formula; symmetry; system; functional; remark; result
Mg3Hg4Se7; R3m; R3m order with 43% unlike pairs; B3LYP+SOC; doubtful: it includes the strain energy of another functional's geometry; energy measured from that of the R3m ordering with an unlike-pair fraction of 14% 1.024 meV atom⁻¹
In7Pb5; Pmm2; +2.25% biaxial strain in the (001) plane; r2SCAN+SOC; doubtful; strain energy 3.312 meV atom⁻¹
Ca3Cu2O5; Immm; +1% biaxial strain in the (010) plane; PET-MAD-S 1.6 (machine-learned potential); -; "strain energy 1.727 meV atom⁻¹; average of the two in-plane principal stresses (tension taken as positive) 2.212 GPa"
C10H8N2S2; P21/c, no. 14; pressure: 3 GPa; HSE06+D3; -; "calculated direct gap Eg,dir 3.676 eV; hole effective mass mh* harmonically averaged over directions 1.016 m₀"
Sc2Mg3O6; R3m, no. 160; using the Mg3Ga2O6 cell parameters; optPBE-vdW; -; conduction-band effective mass 0.72 m₀
CsRb2Ag3As2; R-3m; -; BLYP; -; conduction-band effective mass 0.36 m₀
PtSn2VS8; P2/m, no. 10; -3.6% uniaxial strain parallel to [100]; OFR2; -; magnetic moment per atom 0.08 Bohr magnetons per atom
AuNiBa6; P-31c, no. 163; applied [1-100]–[0001] shear of +1.5%; r2SCAN; -; "mean NN distance 3.136 Å; shortest center-to-vertex distance in the Ni coordination polyhedron 3.102 Å; largest Ni–ligand distance in the first coordination shell 3.134 Å"
Al2WTi2; C2/m, no. 12; -; PBEsol+DMFT; -; "largest persistent d-electron local moment in the paramagnet 0.143 μB; maximum equal-time d-shell moment 1.633 μB; mass enhancement m*/m 1.142"
Mo4SeTe7; Pm; -; GW (G0W0 from PBE); -; calculated band gap 1.00 eV
NiFeRh2Zr8; P4212, no. 90; -2.25% biaxial strain parallel to (001); r2SCAN; -; "N(E) within ~0.4 eV of EF 1.003 states/eV per atom; strain energy 16.15 meV atom⁻¹; average of the two in-plane principal stresses (tension taken as positive) -6.171 GPa"
Rh2YP2; P4/nmm, no. 129; -; HSE06; doubtful: it includes the strain energy of another functional's geometry; E_f -1.33 eV atom⁻¹